α-cristobalite SiO$_2$(101) slab with single (Q3) silanols at a coverage of 4.9 nm⁻², surface O atom (bonded to H and Si, and to Hf of the adsorbate; level with the adsorbate-free surface's top heavy atom) beside the adsorbed product of the step O-HfI3* + NH3 → O-HfI2(NH2)* + HI (earlier: HfI4 binds at O-H and loses I as HI), at a coverage of 0.61/nm² / HSE06 ΔSCF on r2SCAN+rVV10 geometries (remark: its lab check passed, but had no case like this; the product may have lower forms) / O 1s BE (vs. E$_{vac}$ of the adsorbate-free surface, one-point calibration to experiment) 539.42 eV / O 1s binding energy shift relative to the substrate peak 1.47 eV